Simulation summary

* Ca4PdIn (C2/c): HSE06 hybrid DFT (remark: doubtful: it includes the strain energy of another functional's geometry) formation energy -0.47 eV per atom